RPBE//rev-vdW-DF2 predicts that the reaction of adsorbed H2 with adsorbed Br to form adsorbed HBr and adsorbed H on molybdenum (321) (remark: not checked against measurements) has an energy of reaction with all species adsorbed separately of 1.67 eV.

optB88-vdW//rev-vdW-DF2 gives the decomposition of surface-bound CCO to surface-bound C2 and oxygen adatom on Ru(10-11) (remark: not checked against measurements) an energy of reaction with all species adsorbed separately of -0.07 eV.